* a-In-Zn-O (cation ratio In:Zn = 2:1), In atom (bonded to 6 O; 3.44 Å from the defect) at interstitial H (charge -1; as H on metal; nearest metals In at 1.7 Å, Zn at 1.8 Å, In at 2.1 Å, In at 3.3 Å and In at 3.4 Å): HSE06 on r2SCAN geometries (remark: such values missed their lab check, which had only other elements; a learned potential made the glass; usually not the lowest form at this charge) C_Q (e²qQ/h) of ¹¹⁵In 144 MHz